First-principles data

C_O + H near the interface of amorphous Al$_2$O$_3$ on amorphous In$_3$GaZn$_2$O$_8$, 0.3 Å deep in a-Al$_2$O$_3$, measured from interface 1 by HISS (remark: one site in one model; the glass itself may hold the carrier; the passivant doesn't stay bonded at the defect; includes a wider rearrangement of the stack; an unsure charge correction; the same calculation in HSE06 missed its lab check) -> transition level above valence band of amorphous In3GaZn2O8 (+7/+5) 2.81 eV
Ga on Hf's site near the interface of amorphous HfO2 on amorphous In3GaZn2O8, 1.2 Å into the amorphous HfO2 from interface 2, at a site bonded to 6 O by r2SCAN (remark: one site in one model; a metastable level in HSE06; the same calculation in HSE06 missed its lab check) -> transition level above valence band of amorphous In3GaZn2O8 (0/-1) 0.50 eV